DFT results

Bi3La6PSe2 in C2/m; r2SCAN meta-GGA; compression modulus: 60 GPa
CoCu4Pd2 in R3m; MACE-MPA-0 (machine-learned potential); compression modulus: 148 GPa
Co3Cu4 in R3m; PET-OMat-S (machine-learned potential); compression modulus: 162 GPa
Co10MoTi in R-3; EAM (force field); compression modulus: 160 GPa
CSnTa3 in Cmcm; DFT (PBEsol); compression modulus: 192 GPa
CO2 in P4_2/mnm, at 4 GPa; BEEF-vdW; compression modulus: 27 GPa [measured: CO2 (Pa-3) at ambient pressure: bulk modulus = 6.35 GPa (150 K, adiabatic)]
Mo3NbC2N2 in R-3m; PET-MAD-S 1.6 (machine-learned potential); compression modulus: 258 GPa
AgLuO2 in P6_3/mmc; BEEF-vdW; compression modulus: 104 GPa
Cs2O2Pd in Immm; r2SCAN meta-GGA; compression modulus: 57 GPa
CuTl5 in P4/mmm; SevenNet-0 (machine-learned potential); compression modulus: 30 GPa
Mo3N6V2Zr in P3m1; PET-OMat-S (machine-learned potential); compression modulus: 303 GPa
CrIr2 in C2/m; DFT (PBEsol); compression modulus: 356 GPa
AgF5Mg2 in Cmcm; DFT (PBEsol); compression modulus: 73 GPa
BaRuN3 in C2/m; PET-OMAD-S (machine-learned potential); compression modulus: 57 GPa
CdF6Si in R-3; WC; compression modulus: 25 GPa
IrNbSi in F-43m; r2SCAN meta-GGA; compression modulus: 217 GPa